Computed values

formula	symmetry	system	method	remark	result
Cu$_{7}$Cd$_{4}$As	Pnnm	crystal structure from r2SCAN, cell edges c, a, b in order of increasing length	r²SCAN+SOC	-	G/A (ballistic) across (111) 0.429 ×10¹⁵ S/m²
Cu(111) (clean surface)	-	N atom (bonded to 2 H and N, and to Cu of the surface) of intact adsorbed MeNHNH2, adsorbed at a surface density of 1.14 × 10¹⁴ per cm²	r²SCAN+rVV10	-	length of the N–H bond 1.02 Å; bond length d(N-N) 1.45 Å; interatomic distance of the N-Cu bond (adsorbate to substrate) 2.14 Å; height h above the top non-H atom of the adsorbate-free slab 2.1 Å
tin-doped ZrO$_{2}$ in the polar Pca2_1 phase, Sn on 12.5% of cation sites	-	unstressed, disorder represented by a single Zr$_{28}$Sn$_{4}$O$_{64}$ quasirandom cell	r2SCAN	not checked against measurements	bulk modulus K (VRH) 149 GPa; shear modulus (Voigt–Reuss–Hill average) 94 GPa
InGaZnO$_{4}$	P2/m	lithium–vacancy complex (Li$_{Zn}$–v$_{In}$), with an ordered cation distribution, In sublattice site surrounded by 6 O at 2.19 Å on average, net spin moment 3 μB when the charge is +1 and 2 μB when it is 0	HISS	the same atoms are lower as another defect	total mass-weighted distortion ΔQ (+1/0) 3.28 amu^½ Å; maximum atomic displacement between charge states +1 and 0 0.20 Å
amorphous In-Ga-Zn oxide (In:Ga:Zn = 3:2:1)	-	H atom (neighbours In at 1.86 Å (which has 6 O), In at 1.92 Å (5 O); nearest O at 2.36 and 2.43 Å) at interstitial H (charge -1; as H on metal; nearest metals In at 1.9 Å, In at 1.9 Å, Zn at 2.7 Å, In at 3.2 Å and In at 3.3 Å)	r2SCAN	such values missed their lab check, which had only other elements; a learned potential made the glass; usually not the lowest form at this charge	C_Q (e²qQ/h) of ²H 0.040 MHz; EFG tensor asymmetry 0.83
methylated silica glass (SiCOH) with three Si atoms for every two methyl groups (simulation cell Si$_{27}$C$_{18}$O$_{45}$H$_{54}$)	-	reaction Si-O + HF → Si-F + H-O of one molecule with one Si-O bond, one site picked for a low-lying TS, d(Si–O) = 1.64 Å, ∠Si–O–Si = 127°, attacked Si bound to 3 O + 1 C, leaving O to 2 Si	rev-vdW-DF2 on r²SCAN+rVV10 geometries	not checked against measurements; the glass is a bond-switching model	ΔE(free molecule + empty glass → pre-reaction complex) -0.36 eV
dissociative (e,2e) reaction of gas-phase CoHF leading to neutral CoH and the F⁺ ion	-	-	ωB97M-V//ωB97X-D3(BJ)	not checked against measurements	thermochemical onset at 0 K 22.34 eV
gas-phase reaction GaF3(NCMe) → GaF3 + MeCN	-	NCMe: acetonitrile	PBE0-D3(BJ)	-	R(Ga-N_LG) in the reactant, LG = leaving group 2.044 Å; sum of Wiberg-Mayer bond orders to the leaving ligand 0.43; relaxed force constant of the breaking bond 110 N/m; net charge on the dissociating ligand in the undissociated reactant from Bader analysis 0.12 e; electronic dissociation energy with fragments kept at their geometries in the reactant 141 kJ mol⁻¹
ordered In$_{0.125}$Al$_{0.875}$N	Cm	bismuth dopant on an indium site, atomically ordered alloy	DD-RSH-CAM	-	shortest Bi–N bond length, q = +2 2.05 Å; off-centre displacement of the Bi atom at charge +2 0.01 Å; shortest Bi–N bond length, q = +1 2.12 Å; off-centre displacement of the Bi atom at charge +1 0.04 Å; shortest Bi–N bond length, q = 0 2.17 Å; off-centre displacement of the Bi atom at charge 0 0.10 Å
Ag in place of one Ta atom 4.6 Å below the Ta(110) surface	-	-	r²SCAN+rVV10 on rescaled rev-vdW-DF2 geometries	the same calculation in rev-vdW-DF2 missed its lab check on pure metals	E$_{sub}$ (Ag replacing Ta, solid Ag and Ta as references) 0.75 eV
2H-MoSe$_{2}$ (P63/mmc) with 12.5% of the Mo atoms replaced by Re (2.0×10²¹ cm⁻³)	-	periodically doped bulk layered solid, neutral dopants, cell held at the pristine r2SCAN+rVV10 size and shape, no spin-orbit interaction	TASK on r²SCAN+rVV10 geometries	not checked against measurements; the sampled k-points may miss some valleys	E$_{F}$ − E$_{C}$ (undoped host with the same number of electrons in jellium) 0.178 eV
Sc-doped polar orthorhombic Hf$_{0.5}$Zr$_{0.5}$O$_{2}$ (Pca2₁) with Sc on 6.25% of cation sites and charge-compensating vacancies on 1.56% of O sites	-	(001) film, +3% epitaxial strain, one Hf$_{15}$Zr$_{15}$Sc$_{2}$O$_{63}$ SQS supercell	r²SCAN+rVV10	-	mean Bader charge on Sc atoms 2.12 e; mean Bader charge on Hf atoms 2.73 e; mean Bader charge on Zr atoms 2.69 e; mean Bader charge on O atoms -1.36 e
gas-phase reaction GaMe2(NH2) → GaMe(NH2) + Me	-	-	ωB97M(2)//PBE0-D3(BJ)	not checked against measurements	bond dissociation enthalpy, ΔH_298 325.9 kJ mol⁻¹
gaseous WS	-	name: tungsten monosulfide	r²SCAN-D4//ωB97X-D3(BJ)	not checked against measurements; includes a large, rough spin-orbit shift; a ground state's spin is unsure	vertical ionization energy 7.15 eV; IP_ad 7.15 eV
dissociation of TiF* into Ti* and F* on Si-terminated C49 TiSi$_{2}$(021) (lattice parameters a < c < b)	-	-	rev-vdW-DF2	this method puts whole depositions too far uphill	ΔE of reaction with adsorbates at infinite separation 0.89 eV
vacant O site near the boundary between non-crystalline SiO$_{2}$ and non-crystalline InGaZnO$_{4}$ (model 2)	-	a-InGaZnO$_{4}$ side, 4.4 Å from interface 2, local coordination 1 Ga + 1 In + 1 Zn	TASK	one site in one model; shallow levels aren't counted; the defect moves or rebonds away from this site; a lower structure may be missing	thermodynamically stable charge state with E$_{F}$ at the valence band maximum of amorphous InGaZnO$_{4}$ 2 e; charge state of lowest formation energy at the conduction band minimum of amorphous InGaZnO$_{4}$ 0.00 e